Simulation summary

crystal  symmetry  case  functional  result
Y8S7  Fm-3m  -  DFT-r2SCAN  minimum Y–S interatomic distance 2.72 angstrom
C11H8IN3O  P-1  -  r2SCAN+rVV10  CBM effective mass 7.30 m0
MnCr4Te8  R-3m  -  r2SCAN+rVV10  partial DOS of Mn 3d states at EF per eV and Mn atom 0.12; partial DOS of Cr 3d states at EF per eV and Cr atom 0.20; partial DOS of Te 5s states at EF per eV and Te atom 0.008; partial DOS of Te 5p states at EF per eV and Te atom 0.37
Pd3Ag5Au2  P-1  -  DFT-r2SCAN  smallest silver–silver separation d_min 2.81 angstrom; minimum Pd–Au interatomic distance 2.82 angstrom; minimum Pd–Ag interatomic distance 2.83 angstrom
SrBiRuO6  P-31c  -  DFT-r2SCAN  ratio of bulk modulus to shear modulus 2.26; longitudinal elastic wave velocity (vl) 4.89 km s⁻¹; transverse sound velocity 2.58 km s⁻¹; vm 2.89 km s⁻¹; characteristic Debye temperature Θ 349 K; theoretical minimum κL 0.92 W/mK
Pa3SiN6  Cmc21  -  DFT-r2SCAN  conduction-band effective mass along c 4.0 m0; electron effective mass along b 6.7 m0; electron effective mass along the a axis 8.7 m0
Rb2Ag2F5  P4/mmm  -  DFT-r2SCAN  minimum Ag–F interatomic distance 2.19 angstrom; minimum Rb–F interatomic distance 2.83 angstrom
Ba2Ag4GeBi3  P-4m2  -  r2SCAN+rVV10  ε2 at 0.5 eV excluding the intraband (Drude) term 52; ε2 at 0.75 eV excluding the intraband (Drude) term 25; ε2 at 1 eV excluding the intraband (Drude) term 17; ε2 at 1.25 eV excluding the intraband (Drude) term 12; ε2 at 1.5 eV excluding the intraband (Drude) term 7.0; ε2 at 2 eV excluding the intraband (Drude) term 11
Sr2CdZrS5  Cmc21  -  DFT-r2SCAN  E(VB) − E(VB−1) 0.03 eV
Ba3Ag2  I4/mmm  -  r2SCAN+rVV10  reflectivity at 450 nm 47 %; reflectivity at 550 nm 32 %; reflectivity at 633 nm 38 %; reflectivity at 650 nm 41 %
Ti3P2S8  P-3m1  -  r2SCAN+rVV10  minimum P–S interatomic distance 2.14 angstrom; minimum Ti–S interatomic distance 2.41 angstrom
WHBr6  P-1  -  DFT-HSE06  maximum absolute local magnetic moment on W (atomic-sphere integration) 0.63 μB
Sr2ScNpO6  P21/c  -  DFT-HSE06  calculated direct gap Eg^dir 3.02 eV
La3Ir2Ge3  Cmcm  -  DFT-r2SCAN  unscreened plasma frequency 2.46 eV; √⟨v_F²⟩ 2.96 ×10⁵ m/s; ρ0 × λ 26.7 ×10⁻¹⁶ Ω m²; lowest free-carrier plasma energy 1.74 eV; maximum Drude plasma frequency 3.29 eV; resistivity–mean free path product along the best axis 16.3 ×10⁻¹⁶ Ω m²
Bi2CuMnSe5  Cmc21  -  r2SCAN+rVV10  electronic density of states at the Fermi level N(EF) 0.34 per eV per atom
Er4Ni13C4  Cmmm  -  DFT-r2SCAN  mean Bader effective charge QB of Er 1.64 e; mean Bader effective charge QB of Ni -0.20 e; mean Bader effective charge QB of C -0.98 e
La2Pd3AlSi4  P-4m2  -  DFT-r2SCAN  ε2 at 0.5 eV excluding the intraband (Drude) term 48; ε2 at 0.75 eV excluding the intraband (Drude) term 28; ε2 at 1 eV excluding the intraband (Drude) term 19; ε2 at 1.25 eV excluding the intraband (Drude) term 17; ε2 at 1.5 eV excluding the intraband (Drude) term 19; ε2 at 2 eV excluding the intraband (Drude) term 15
Ni20Sn3B6  Fm-3m  -  DFT-r2SCAN  lightness (L*) 75; a* 3; CIELAB b* (+ yellow, − blue) 4; chroma C* 5
LaRh4Sn  F-43m  -  DFT-r2SCAN  V/N 17.9 Å^3/atom
SrNiIrAs2  I-4m2  -  DFT-r2SCAN  mean Bader effective charge QB of Sr 1.42 e; mean Bader effective charge QB of Ni 0.18 e; mean Bader effective charge QB of Ir -0.62 e; mean Bader effective charge QB of As -0.49 e
CsRbMoO4  P21/m  -  DFT-r2SCAN  EFG Vzz (Cs) -2.32 ×10²¹ V/m²; asymmetry parameter η of the Cs EFG tensor 0.77; abs(CQ) for Cs 0.192 MHz; position of the highest-frequency peak in the cesium NQR spectrum 0.039 MHz; EFG Vzz (Rb) -4.53 ×10²¹ V/m²; asymmetry parameter η of the Rb EFG tensor 0.71
RaAl2Sb2O7  R32  121Sb Mössbauer spectroscopy  DFT-r2SCAN  isomer shift at Sb nuclei (InSb standard) -1.43 mm/s; Sb quadrupole coupling constant 15.11 mm/s; EFG Vzz (Sb) -34.5 ×10²¹ V/m²; asymmetry parameter η of the Sb EFG tensor 0.00
BaCeCuS4  P21/m  -  DFT-r2SCAN  barium 5p occupation number per atom 6.0; DOS-weighted average of E − EF over occupied Ba 5p states -12.86 eV; cerium 5d occupation number per atom 2.1; cerium 4f occupation number per atom 1.1; DOS-weighted average of E − EF over occupied Ce 4f states -1.32 eV; copper 3d occupation number per atom 9.6
C17H12FNO3  P21  -  r2SCAN+rVV10  ΔHf -0.22 eV/atom
LiNpSbS4  Imma  -  r2SCAN+rVV10  abs(CQ) for Sb 49.5 MHz; position of the highest-frequency peak in the antimony NQR spectrum 13.2 MHz
NaCa2ScBr8  P2/m  -  r2SCAN+rVV10  abs(CQ) for Ca 0.804 MHz; position of the highest-frequency peak in the calcium NQR spectrum 0.167 MHz; EFG Vzz (Sc) 1.98 ×10²¹ V/m²; asymmetry parameter η of the Sc EFG tensor 0.00; abs(CQ) for Sc 10.5 MHz; position of the highest-frequency peak in the scandium NQR spectrum 2.25 MHz
PtCu  P-6m2  -  DFT-r2SCAN  V/N 13.7 Å^3/atom
Ca2YNbO6  P21/c  -  DFT-r2SCAN  EFG Vzz (Ca) -2.73 ×10²¹ V/m²; asymmetry parameter η of the Ca EFG tensor 0.58; abs(CQ) for Ca 2.69 MHz; position of the highest-frequency peak in the calcium NQR spectrum 0.557 MHz; EFG Vzz (Y) 3.35 ×10²¹ V/m²; asymmetry parameter η of the Y EFG tensor 0.68
Pb2Cd3(SeO3)4I2  P2/c  -  DFT-r2SCAN  mean Pb Bader volume 24.5 Å³; mean Cd Bader volume 14.2 Å³; mean Se Bader volume 17.1 Å³; mean I Bader volume 49.9 Å³; mean O Bader volume 14.0 Å³
BeSb2O6  P42/mnm  -  DFT-r2SCAN  density of states effective mass for electrons 0.32 m0; effective density of states in the conduction band at 300 K 4.5e+18 cm^-3; gap to the next-higher conduction band 2.11 eV; hole effective mass mp* 1.4 m0; DOS effective mass m*_DOS (holes) 1.4 m0; effective density of states for holes at T = 300 K 4e+19 cm^-3
YIrAl5  P4/mmm  -  DFT-r2SCAN  ε2 at 3 eV excluding the intraband (Drude) term 13; ε2 at 5 eV excluding the intraband (Drude) term 13
Cs2YbCl4  I4/mmm  -  r2SCAN shifted to the HSE06 gap + SOC  ordinary refractive index at 589 nm 1.74; refractive index along the c axis at 589 nm 1.68